Calculated properties

BaAg$_2$Se$_2$ in P$\bar{3}$m1 / PBE / density ρ 6.210 g/cm³ / avg. NN distance r$_{NN}$ 2.878 Å / lattice constant a 4.584 Å / unit-cell parameter c 7.508 Å / average of the 7 shortest interatomic distances from the Se site 2.995 Å
Ti2N2S in Cmc21 / SevenNet-l3i5+D3(BJ) (machine-learned potential) / bulk modulus B 39 GPa
MoSSe, sheet / HSEsol / calculated direct gap E$_g$,dir 2.087 eV
GaAlNP in P3m1 / PET-MAD-S 1.6 (machine-learned potential) / G$_H$ 70.22 GPa / VRH Young's modulus 176.9 GPa / elastic modulus C$_{11}$ 210.8 GPa / elastic modulus C$_{12}$ 72.82 GPa / elastic modulus C$_{13}$ 67.16 GPa / elastic modulus C$_{33}$ 273.5 GPa
Sn$_6$C$_5$Ge in P3m1 / SevenNet-0 (machine-learned potential) / bulk modulus B 116 GPa
Y$_2$ScAlO$_6$ in P$\bar{6}$m2 / PBEsol / electron effective mass m* 0.88 mₑ
In$_2$GaN$_3$ in Pm, under uniaxial strain of -2.4% in the [010] direction / GFN1-xTB (tight binding) / energy relative to the unstrained structure 2.794 meV/atom / tension-positive uniaxial stress -2.392 GPa
V$_2$TaNbO$_8$ in C2/m / PET-OMat-S (machine-learned potential) (remark: without LO-TO splitting) / highest phonon wavenumber at q = 0 (without LO–TO splitting) 759 1/cm
TiSnS$_4$ in Cmmm / r2SCAN / E$_{form}$ -0.84 eV per atom
Hf$_2$NbTiSi$_4$ in Pm / SevenNet-0 (machine-learned potential) / lowest optical phonon frequency at Γ (imaginary shown as negative) 79.81 1/cm
Pd4SiGe in P-6m2 / MACE-MPA-0 (machine-learned potential) / E$_{form}$ -0.47 eV per atom
BaSrNb$_2$O$_6$ in P4/mmm, -2.25% biaxial strain in (001), no Poisson relaxation / MACE-MPA-0 (machine-learned potential) / energy relative to the unstrained structure 19.25 meV/atom / direction-averaged in-plane stress σ$_{ip}$ (positive for tension) -10.64 GPa